Simulation summary

crystal & case & functional & remark & result \\
\hline
H-saturated Si(100)-2×1 (two H per dimer, one on each Si) & band of the C-O stretch of O bonded to C and Ir (mixed with the C-C stretch of CH bonded to two C; the higher in wavenumber of 2 such; 2 modes per cell) at the reacting site after the step Si-H* + Ir(acac)3 → Si-Ir(acac)2* + Hacac, 1.2 nm² cell & rev-vdW-DF2 & not checked against measurements; the product may have lower forms & I$_{IR}$ per cell (E ⊥ surface) 22 km/mol \\
low-cristobalite SiO$_2$(101) (single-silanol coverage: 4.9 nm⁻²) & band of the O-H stretch of hydrogen-bonded OH bonded to Si (the higher in wavenumber of 2 such; one mode per cell) at the reacting site before the step Ge-O-H* + Hf(NMe2)4 → Ge-O-Hf(NMe2)3* + HNMe2 (earlier: GeCl4 binds at O-H and loses Cl as HCl, then H2O replaces the grafted group's Cl with OH, releasing HCl (three times)), 1.6 nm² cell & GGA-PBEsol & not checked against measurements; rough, from few k-points & in-plane IR intensity per cell (x + y) 530 km/mol \\
a-InGaZnO$_4$ terminated by OH at an areal density of 6.9 nm⁻² & band of the bend of OH bonded to Ga and In (one mode per cell) at the reacting site before the step O-H* + TiCl4 → O-TiCl3* + HCl, 1.2 nm² cell & GGA-PBEsol & not checked against measurements; one small patch, and a learned potential made the glass & I$_{IR}$ per cell (E ⊥ surface) 6.8 km/mol \\
bare Mo(110) surface & band of the C-H stretch of CH2 bonded to three Mo (the higher in wavenumber of 2 such; one mode per cell) at the reacting site after the step Me* → CH2* + H* (earlier: Me is adsorbed alone), 1.1 nm² cell & GGA-PBEsol & not checked against measurements; the product may have lower forms & I$_{IR}$ per cell (E ⊥ surface) 2.5 km/mol \\